Compound; Symmetry; System; experiment; Theory; Remark; Result
PtRh₂; Cmcm, No. 63; -; -; PET-OMAD-S (machine-learned potential); -; lowest optical-branch frequency at the BZ center (negative for an imaginary mode) 104.9 cm^-1
LiHSe; Cc, No. 9; ε_[001] = +1.6%, uniaxial; -; MN15; -; theoretical band gap Eg 5.00 eV
Sr2MgAlIn2; Cm; +1.5% uniaxial strain along [010]; -; HSEsol+SOC; -; volume per atom 28.2 A^3/atom
TiMo2TaSi4; Pmm2; +1.5% uniaxial strain along [010]; -; HSE; -; "density of electronic states g(E) within roughly 0.2 eV on either side of the Fermi level 0.310 states/eV per atom; energy relative to the unstrained structure 2.816 meV/atom; uniaxial stress σ (positive in tension) 4.078 GPa"
InAlGa₂AsSb₃; Pm, No. 6; -; -; HSE; -; mixing energy relative to InAl₃AsSb₃ and InGa₃AsSb₃ in the Pm structure 0.649 meV/atom
pyrite-type MgF₂; -; under 4 GPa pressure; MgF2 (P42/mnm) at ambient pressure: band gap = 12.2 eV; WC; -; theoretical band gap Eg 7.23 eV
CuF3; R-3c; -2.4% biaxial strain in the (10-10) plane; -; PET-OMAD-S+D3(BJ) (machine-learned potential); without LO-TO splitting; highest-frequency Γ mode without LO–TO splitting 588 cm^-1
PbFCl-type BaHCl; -; -; a = 4.399, c = 7.188 Å (PbFCl type), density = 4.15 g/cm³ (PbFCl type); r²SCAN; -; "lattice parameter a 4.401 angstrom; c 7.234 angstrom; ρ 4.120 g/cm^3; mean nearest-neighbor separation 2.852 angstrom; mean Cl–neighbor distance (14 nearest neighbors) 3.496 angstrom"
GaBiSe₄; Cmmm, No. 65; -; -; HSE; "doubtful: it relaxed to a cell whose proportions differ from the given one's by over 8%; without LO-TO splitting"; highest-frequency Γ mode without LO–TO splitting 207 cm^-1
Y₂Fe₄SnSi₃; Amm2, No. 38; -; -; GGA-PBEsol; doubtful: it relaxed to a cell whose proportions differ from the given one's by over 8%; volume per atom 15.5 A^3/atom
Mg₃Pd₂Cu; P4/mmm, No. 123; -; -; PET-OMAD-S (machine-learned potential); -; E_f -0.48 eV atom⁻¹
TiPtNiZn; I-4m2; -; -; r²SCAN; without LO-TO splitting; highest-frequency Γ mode without LO–TO splitting 279 cm^-1